DFT results

W5Nb2Ta4 (P-1, triclinic)
functional: DFT-r2SCAN
V/N: 16.9 A^3/atom

ULi4F8 (Pnma, orthorhombic)
functional: r2SCAN+U
V/N: 10.8 A^3/atom

CoBr2·4H2O (P21/c, monoclinic)
functional: r2SCAN+U+rVV10
V/N: 11.3 A^3/atom

Zr6PdCl15 (Im-3m, cubic)
functional: r2SCAN+rVV10
V/N: 24.8 A^3/atom